Calculated properties

amorphous InGaZnO4, Zn atom (bonded to 4 O; to 5 O without the defect; 3.59 Å from the defect) at an O vacancy holding two H (charge +2; as one H on metal and a hydroxyl; the missing O was bonded to 3 In; nearest metals In at 2.0 Å, In at 2.1 Å, In at 2.3 Å, Zn at 3.1 Å and In at 3.2 Å) by LAK on r²SCAN geometries (remark: such values missed their lab check; a learned potential made the glass) -> QCC C_Q for Zn-67 -24.0 MHz